DFT results

* Cu2GaAlOSe3 (P1): evGW0@r2SCAN theoretical band gap 0.95 eV
* L12 InPt3 (Pm-3m), +1.6% (111) biaxial strain, out-of-plane dimension fixed: HSE (remark: without LO-TO splitting) top optical phonon 172 cm-1
* SnPbAs2 (I-42d), fixed CdSnAs2 cell: r²SCAN lowest optical phonon at the zone centre (negative if imaginary) -63.50 cm⁻¹
* B5P3NSb (R3m): GFN1-xTB (tight binding) volume 11.8 Å³/atom